DFT results

According to r²SCAN, Cu2HgSnTe4 (I-42m) (+3% biaxial strain in the (100) plane, other dimensions held) has an E<sub>strain</sub> of 16.16 meV atom⁻¹ and a mean biaxial stress (tension positive) of 2.756 GPa.